EtNH2 adsorbed on amorphous Al2O3 with 7.2 OH per nm², coverage 0.90 × 10¹⁴ cm⁻², molecular state by ωB97M-V//r2SCAN+rVV10 (remark: not checked against measurements; one small patch, and a learned potential made the glass; the surface is metastable, as it has a lower form) => adsorption energy (negative if bound) -1.49 eV
homogeneous gas-phase protolytic reaction between NiCl2 and HCOOH producing Ni(HCOO)Cl and HCl by transition-state theory with Eckart tunneling on PBE0-D3(BJ)//ωB97X-D3(BJ) (remark: the same calculation in ωB97M-V missed its lab check on rates; overstated, as the saddle lies below the reactants) => log10 rate constant (cm3 molecule-1 s-1, 100 °C, high-P limit) -10.7, log10 rate constant (cm3 molecule-1 s-1, 200 °C, high-P limit) -11.0, log10 rate constant (cm3 molecule-1 s-1, 300 °C, high-P limit) -11.3, log10 rate constant (cm3 molecule-1 s-1, 400 °C, high-P limit) -11.5
fluorite CeO2, P-for-O substitution (PO) by DD-RSH-CAM (remark: a charge may not be stable; r2SCAN misplaces the host's 4f levels; this method missed its lab check) => (5+/−) charge transition level above the VBM 3.60 eV, (5+/−) charge transition level below the CBM 1.54 eV
a free-standing (101) film of 8 cation layers cut from polar orthorhombic (Pca21) Hf0.5Zr0.5O2, polar axis c, Hf and Zr in alternate planes, with 1 × (O replaced by 2 F) on each face per 37 Å² cell by r2SCAN+rVV10 (remark: not checked against measurements; it may have no barrier to the lower form; only metastable) => effective coordination number (ECN) in cation layer 1, counting from the positively polarised face 5.7, effective coordination number (ECN) in cation layer 2, counting from the positively polarised face 6.4, effective coordination number (ECN) in cation layer 3, counting from the positively polarised face 6.6, effective coordination number (ECN) in cation layer 4, counting from the positively polarised face 6.5, effective coordination number (ECN) in cation layer 5, counting from the positively polarised face 6.3, effective coordination number (ECN) in cation layer 6, counting from the positively polarised face 6.5
complexation equilibrium [Ni(H2O)6]²⁺ + C6H4O2²⁻ ⇌ [Ni(C6H4O2)(H2O)4] + 2 H2O in water, ligand, in any protonation state: catecholate by ωB97M-V/C-PCM//B3LYP-D4 with no outer waters (remark: the same calculation in ωB97M-V/SMD missed its lab check; a structure keeps a stray imaginary mode) => log₁₀ K_bind (25 °C) 35.1
intermediate in the aqueous cleavage of the Zn-O bond of Zn(OH)(H2O)2-OZn(OH)(H2O)2 (a cluster model of an oxide of In, Ga, Zn or Sn, such as IGZO or ITO) by HO2⁻ (keeping its O-O bond), 3 further explicit waters, etchant at 1 mol/L, a path on which the metal first binds the new group; at this point: with the bond whole and a new group other than water on the metal by ωB97M-V/SMD//B3LYP-D4 => Zn-O Wiberg bond order (bond to the leaving group) 0.15, q_IAO(central Zn) 1.54 e, IAO atomic charge on the departing O atom -1.10 e
amorphous InGaZnO4 (cooled at 270 K/ps), Zn atom (bonded to 5 O; 2.32 Å from the defect) at interstitial H (charge -1; as H on metal; nearest metals Ga at 1.6 Å, Zn at 2.3 Å, Zn at 2.5 Å, In at 3.1 Å and Ga at 3.1 Å) by LAK on r2SCAN geometries (remark: such values missed their lab check; a learned potential made the glass; usually not the lowest form at this charge; the sign means little, as η is near 1) => nuclear quadrupole coupling constant C_Q of ⁶⁷Zn 24.4 MHz
heavily doped Si (Fd-3m) with Bi substituting for 0.781% of the host atoms (3.9×10²⁰ cm⁻³), periodic dopants in charge state q = 0, undoped lattice parameters from r2SCAN, w/o SOC by r2SCAN (remark: not checked against measurements) => cell volume times rms matrix element of the dopant potential between conduction states separated by 0.58 Å⁻¹ and lying 0.04 eV from the band edge 46 eV Å³
gaseous GeCl3, name: trichlorogermyl radical by ωB97M-V//ωB97X-D3(BJ) => Cl 3p character of the added electron's orbital in the geometry-optimised anion 50 %, Ge 4s character of the added electron's orbital in the geometry-optimised anion 27 %, Ge 4p character of the added electron's orbital in the geometry-optimised anion 21 %, root-mean-square orbital radius r_rms of the excess electron (relaxed anion) 2.1 Å
hydrogenated amorphous silicon carbonitride (SiCN:H) with 21% H (modelled as Si46N32C26H28), reaction Si-N + HF → Si-F + H-N of one molecule with one Si-N bond, at one 1.79 Å bond picked as typical, with the attacked Si bonded to 3 N and 1 C, and the leaving N to 3 Si at angles of 116° and 120° to the bond by r2SCAN+rVV10 (remark: the glass is a bond-switching model; this glass's gap and easiest reactions may be those of defects; the attacked bond doesn't fully break; a higher saddle may lie on the way) => zero-point energy (ZPE) contribution to the transition state energy, referenced to the isolated molecule and the empty glass 0.06 eV
transition state of the gas-phase reaction MoF6 + cyclo[NHSiH2NHSiH2] → Mo(cyclo[NSiH2NHSiH2])F5 + HF, singlet path; second reactant: a molecular model of a silazane ring of two Si; surface modeled: silicon nitride by ωB97X-D3(BJ) => magnitude of the imaginary vibrational frequency 369 1/cm, Hirshfeld charge of the first reactant fragment -0.08 e
C40 VSi2 by r2SCAN+rVV10//rev-vdW-DF2 (remark: not checked against measurements) => ΔfG at T = 200 °C within the harmonic approximation -0.469 eV/atom, ΔfG at T = 300 °C within the harmonic approximation -0.464 eV/atom, ΔfG at T = 400 °C within the harmonic approximation -0.460 eV/atom
4H-SiC, complex of F in an interstitial position and a Si vacancy defect (F_i–v_Si), 4H polytype, charge 0, spin 3/2, on the hexagonal site of Si, about Cs symmetry, nucleus: C with 4 Si at 1.87 to 1.89 Å, 2.86 Å from the atom with the most spin, mean of 2 alike by PBEsol on HSE06 geometries (remark: a state with opposed spins is lower; not HSE06's ground state) => carbon-13 contact hyperfine coupling 7.03 MHz, dipolar ¹³C hyperfine coupling constant T (A∥ = a_iso + 2T) 1.66 MHz, atomic spin population (Voronoi partitioning) 0.048 electrons
Al3Sc, (221) surface, L12 structure, unreconstructed, vicinal to (111), second lowest-energy edge termination in PBEsol at midway chemical potentials, whose least coordinated atom is Al with 7 neighbours, with 0.33 fewer Sc atoms per period than the crystal and its terraces would have by LDA on rescaled PBEsol geometries (remark: not checked against measurements) => E_vac − EF 4.29 eV
amorphous hydrogenated silicon carbonitride (a-SiCN:H) containing 39 at.% hydrogen (Si36N22C28H54 model), reaction Si-H + HF → Si-F + H2 of one molecule with one Si-H bond, one representative bond, length 1.49 Å, reacting Si center with 1 H and 3 C neighbors, departing H with 1 Si by PBE0-D3(BJ) on r2SCAN+rVV10 geometries (remark: not checked against measurements; the glass is a bond-switching model) => energy of the pre-reaction complex relative to the gas-phase molecule and the bare glass -0.34 eV
a-Al2O3-coated a-InGaZnO4, Ga atom (bonded to 4 O at 1.88 to 2.15 Å and 1 N at 2.04 Å; bonded to the added N; 1.1 Å into the amorphous InGaZnO4 from the interface) at an O vacancy with added N (charge +1; 0.1 Å into the amorphous InGaZnO4 from the interface) in a stack by HSE06 (remark: one small model of the interface; includes a wider rearrangement of the stack) => gallium partial atomic charge (IAO scheme, ground state) 1.04 e
Si dangling bond back-bonded to three Si atoms near the HfO2/Si(001) interface, 0.7 Å into the Si from interface 2, the lower (001) face of Si against HfO2, total charge 0, reaction: Si• + H2O → Si-OH + H by HISS (remark: one path at one site in one model; the molecule starts bonded to another atom; the released atom ends up bonded, not free; an end point may not be fully relaxed; not checked against measurements) => IS energy referenced to the separated reactants, neutral dangling bond and gas-phase H2O -0.65 eV
hydroxylated monoclinic HfO2 (-111) facet with 2.3 terminal OH and 2.3 μ-OH groups per nm², C atom (in C6H18HfN3O3; bonded to 3 H and N; one of 5 alike) of the adsorbed product of the step O-Hf(NMe2)3* + O3 → O-Hf(NMe2)2(NMeCH2-OOOH)* (earlier: Hf(NMe2)4 binds at O-H and loses NMe2 as HNMe2), at a coverage of 0.76/nm² by r2SCAN ΔSCF on r2SCAN+rVV10 geometries (remark: not checked against measurements; the product may have lower forms) => C 1s CLS vs. the C site with one N and 3 H as bonded neighbours in gas-phase TDMAHf -0.77 eV, initial-state C 1s binding energy shift (vs. C bound to 3 H and N in gaseous TDMAH) 0.32 eV, C 1s binding-energy shift due to final-state effects, relative to carbon bonded to 3 H and N in gaseous tetrakis(dimethylamido)hafnium -1.09 eV
amorphous In-Ga-Zn oxide (In:Ga:Zn = 4:2:3), In atom (bonded to 5 O and 1 H; to 6 O without the defect; 1.97 Å from the defect) at an O vacancy holding one H (charge +1; as H on metal; the missing O was bonded to 2 In and 1 Ga; nearest metals Ga at 1.7 Å, In at 2.2 Å, In at 2.3 Å, Zn at 2.7 Å and Zn at 3.5 Å) by HSE06 on r2SCAN geometries (remark: such values missed their lab check, which had only other elements; a learned potential made the glass) => C_Q (e²qQ/h) of ¹¹⁵In 166 MHz
tetragonal W5Si3 by rev-vdW-DF2 => formation energy per atom -0.14 eV/atom; vs measured: formation enthalpy -134 kJ/mol (single crystal)
amorphous Si36F8O68 representing fluorosilicate glass (SiOF) with 7 at.% F, reaction Si-F + HBr → Si-Br + HF of one molecule with one Si-F bond, one site selected for low TS energy, d(Si–F) = 1.58 Å, attacked Si with 1 F and 3 O neighbors, leaving F with 1 Si by r2SCAN+rVV10 (remark: not checked against measurements; the glass is a bond-switching model) => energy of the pre-reaction complex relative to the gas-phase molecule and the bare glass -0.43 eV
unpassivated silicon (100) in the p(2×2) tilted-dimer structure, O atom (bonded to C, and to Si of the surface) of intact adsorbed hexafluoroacetylacetone (enol), at a coverage of 0.85/nm² by HSE06 ΔSCF on r2SCAN+rVV10 geometries (remark: not checked against measurements) => core-level O 1s binding-energy shift (relative to O bonded to C in gaseous Hhfac) -1.50 eV
gaseous Ru(NMe2)2, name: bis(dimethylamido)ruthenium by ωB97M-V without VV10//ωB97X-D3(BJ) (remark: not checked against measurements) => electronic contribution to the mean static polarizability 18.4 Å3
CH3CH2CO + O → CH3CHCO + OH reaction with all species adsorbed on Co(0001) by RPBE//rev-vdW-DF2 (remark: not checked against measurements) => ΔEr (each adsorbed species calculated separately) 0.54 eV
InMe3 adsorbed on β-Si3N4(0001) with 6.0 NH2 and 6.0 NH per nm², coverage 0.67 × 10¹⁴ cm⁻², molecular state by RPBE-D3//r2SCAN+rVV10 (remark: not checked against measurements) => adsorption energy (negative if bound) -0.97 eV
amorphous indium gallium zinc oxide with an atomic ratio of In:Ga:Zn = 1:2:1, O atom (bonded to 1 Ga and 2 Zn; 3.64 Å from the defect) at an O vacancy (charge 0; the missing O was bonded to 1 In, 2 Ga and 1 Zn; nearest metals In at 1.4 Å, Ga at 1.8 Å, Zn at 2.5 Å, Ga at 2.5 Å and Ga at 3.5 Å) by LAK on r2SCAN geometries (remark: such values missed their lab check; a learned potential made the glass) => ¹⁷O quadrupolar coupling constant C_Q 5.15 MHz
atomic C adsorbed on Si-terminated PtSi(011) (axes b < a < c) by rev-vdW-DF2 (remark: this method missed its lab check) => ΔEf [CH4(g)/H2(g) reference] 3.39 eV
amorphous indium gallium zinc oxide with an atomic ratio of In:Ga:Zn = 3:1:2, Zn atom (bonded to 4 O at 1.90 to 2.04 Å), defect-free quenched configuration #7 by LAK on r2SCAN geometries (remark: such values missed their lab check; a learned potential made the glass) => nuclear quadrupole coupling constant C_Q of ⁶⁷Zn 15.1 MHz
reaction Rh(hfac)(CO)2(g) + 2 NH3(g) → Rh(s) + CF3CHO(g) + 2 HCN(g) + 3 CO(g) + 1/2 H2(g) + 3 HF(g), hfac: hexafluoroacetylacetonate by optB88-vdW//rev-vdW-DF2 (remark: this method missed its lab check, putting depositions too far uphill) => E_elec(products) − E_elec(reactants) 5.19 eV, Gibbs free energy of reaction at 200 °C and 1 bar partial pressure of each gas -0.28 eV, Gibbs free energy of reaction at 300 °C and 1 bar partial pressure of each gas -1.29 eV, Gibbs free energy of reaction at 400 °C and 1 bar partial pressure of each gas -2.30 eV
the aqueous cleavage of the Ge-O bond of Ge(OH)3-OGe(OH)3 (a cluster model of GeO2) by HBr, 3 further explicit waters, etchant at 1 mol/L, its parts already together, associative path by PBE0-D3(BJ)/SMD//B3LYP-D4 (remark: this method missed its lab check; in ωB97M-V/SMD it lies below a neighboring minimum, so is no barrier from that side) => G_rel of the 2nd TS (H transfer, 25 °C, reference: reactants at infinite separation) 18.8 kJ/mol
B1 MgO, As-for-O substitution (AsO), defect conc. 1E20/cm3, q = +1, 2 unpaired e⁻, excl. free-carrier scattering by HSE06 (partly with r2SCAN force constants) + T-matrix and Boltzmann transport (remark: the same calculation in r2SCAN missed its lab check on dopants that give free carriers; leaves out scattering by the defect's spin or reorientation) => average phonon-defect scattering rate at 2 THz due to the mass difference only 0.63 ns⁻¹, average phonon-defect scattering rate at 3 THz due to the mass difference only 4.4 ns⁻¹, average phonon-defect scattering rate at 4 THz due to the mass difference only 24 ns⁻¹, average phonon-defect scattering rate at 6 THz due to the mass difference only 180 ns⁻¹, average phonon-defect scattering rate at 8 THz due to the mass difference only 32 ns⁻¹, average phonon-defect scattering rate at 12 THz due to the mass difference only 19 ns⁻¹
C_B next to an adsorbed H atom in freestanding single-layer h-BN by HSE06 (remark: the carrier is lower when delocalised; the conduction band edge is a weakly bound state; such values missed their lab check) => (0/−) charge transition level below the CBM -0.78 eV